* the aqueous cleavage of the Si-Si bond of Si(SiH3)2(OH)-SiH3 (a cluster model of silicon) by water (helped by H3PO4), 3 further explicit waters, etchant at 1 mol/L, an alternative to the lowest path found, associative path: ωB97M-V/C-PCM//B3LYP-D4 (remark: this method missed its lab check; a structure keeps a stray imaginary mode) activation free energy at 25 °C (largest rise from the reactants or any earlier minimum) 135.6 kJ mol⁻¹
* gas-phase dissociative ionization e⁻ + ZnEt(iPr) → Zn(iPr)⁺ + C2H5 + 2 e⁻: ωB97M-V//ωB97X-D3(BJ) (remark: not checked against measurements) thermodynamic energy threshold E_thr at 0 K 9.50 eV
* *NH2 → *NH + *H on TaSi2(10-12) (Si-terminated): harmonic transition-state theory on optB88-vdW//rev-vdW-DF2 (remark: the same calculation in rev-vdW-DF2 missed its lab check on barriers; the surface itself rearranges) log10 of the forward rate coefficient in s⁻¹ at 200 °C 1.5, log10 of the forward rate coefficient in s⁻¹ at 300 °C 3.5, log10 of the forward rate coefficient in s⁻¹ at 400 °C 5.0, log10 of the site-normalized backward rate constant in s⁻¹ at unit coverages, 300 °C -0.3
* bare AlN (10-10) substrate, O atom (bonded to C, and to Al of the surface) of intact adsorbed acetylacetone (enol), adsorbed at a surface density of 1.08 × 10¹⁴ per cm²: r²SCAN on r²SCAN+rVV10 geometries (remark: at best metastable, as a reacted form is lower) Bader charge on O in the ground state -1.38 e, net Bader charge of the core-ionized oxygen atom, core-hole charge included -0.79 e, gain in QTAIM electron population of the adsorbate due to the core hole (exaggerates the charge transfer) 0.17
* amorphous In-Ga-Zn-O (In:Ga:Zn = 3:1:2), O atom (bonded to 2 In and 2 Zn at 1.97 to 2.21 Å), defect-free, melt-quenched sample 4: HSE06 on r²SCAN geometries (remark: such values missed their lab check; a learned potential made the glass) ¹⁷O quadrupole coupling constant (C_Q) -2.18 MHz
* gas-phase dissociation FeH2(CO)2⁺ (rearranged) → FeH2(CO) + CO⁺: ωB97M-V//ωB97X-D3(BJ) (remark: not checked against measurements; a ground state's spin is unsure) 0 K dissociation energy 8.83 eV
* Hf0.75Zr0.25O2 in the tetragonal P42/nmc structure with Ba replacing 3.12% of the cations, charge-balanced by vacancies on 1.56% of the O sites, fully relaxed Hf23Zr8BaO63 supercell, one special quasi-random structure: LDA (remark: not checked against measurements; the tetragonal cell is distorted, and is tetragonal only on average) theoretical band gap Eg (counting any defect levels) 4.03 eV
* H_i near the interfaces of the ZrO2/SiO2/Si(001) stack, 1.0 Å into the Si from interface 1, the upper (001) face of Si against SiO2, bonded to 2 Si at charge +1, bonded to 1 Zr at charge -1: HSE06 (remark: one site in one model; a lower state of another sort isn't counted; its depth differs with its charge; this method missed its lab check) effective Hubbard correlation energy U of the defect at charge 0 -1.94 eV